DFT results

When an O atom (bonded to 1 In and 2 Ga; 2.37 Å from the defect) at an O vacancy holding two H (charge +2; as one H on metal and a hydroxyl; the missing O was bonded to 2 In and 1 Ga; nearest metals Ga at 1.8 Å, In at 2.1 Å, In at 3.0 Å, Ga at 3.7 Å and Ga at 3.7 Å) in amorphous InGaZnO4 is calculated with LAK on r2SCAN geometries (remark: such values missed their lab check; a learned potential made the glass), the NQCC C_Q for ¹⁷O is 5.44 MHz.